First-principles data

compound; case; theory; density of states within about 0.2 eV of the Fermi level [states/eV per atom]
dicalcium nitride (Ca2N); (11-20)-oriented film, about 7 Å thick, with Ba for the outermost Ca; DFT-PBEsol; 0.448